Computed values

- HCO* → CH* + O* on Ir(111): r2SCAN+rVV10//rev-vdW-DF2 (remark: the same calculation in rev-vdW-DF2 missed its lab check) intrinsic activation energy of the surface step, from the adsorbed reactant 1.48 eV